Computed values

Formula  System  Functional  Remark  Energy relative to the bulk α (corundum, R-3c) phase and free H2O at 0 K [meV per cation]
substrate-free alpha-Al2O3 film (R-3c corundum) with (10-10) orientation and 12 layers of cations  indexed in a 4.8 × 4.8 × 13.0 Å basis, double-sided H2O adsorption, 3 per side per 62 Å² cell  r²SCAN on r²SCAN+rVV10 geometries  not checked against measurements  129.9